[HSEsol] Ge3Si3N8 [Pm, no. 6], C substitutional on N (site 1 of 8), 6.25% C doping (remark: doubtful): computed widest DOS gap near the Fermi level EF = 1.923 eV